intermetallic La₂FeIn₈ in P4/mmm, #123 by DFT (r2SCAN) => shear modulus 33.3 GPa, Young's modulus 83.8 GPa, Poisson ratio 0.26, density 7.45 g/cm³, hydrostatic bulk modulus 57.7 GPa, universal anisotropy index 0.03